O vacancy with added N near the amorphous HfO2/amorphous SiO2 interface (model 2), 1.0 Å from interface 1 on the amorphous HfO2 side / r2SCAN meta-GGA (remark: one site in one model; a metastable level in HSE06; includes a wider rearrangement of the stack; an unsure charge correction; the same calculation in HSE06 missed its lab check) / Fermi level above the amorphous HfO2 VBM at which charge states +4 and +3 have equal formation energy 1.17 eV
interstitial oxygen near the interface between amorphous HfO2 and the underlying amorphous Al2O3, z = 4.4 Å into a-HfO2 (z = 0 at interface 2), bonding neighbors: q = +2, 1 Hf + 2 O, and q = -2, 3 Hf / TASK (remark: one site in one model; a metastable level in HSE06; the glass itself may hold the carrier; not converged with the cell's size; the same calculation in HSE06 missed its lab check) / Fermi level above the amorphous HfO2 VBM at which charge states 0 and -1 have equal formation energy 0.89 eV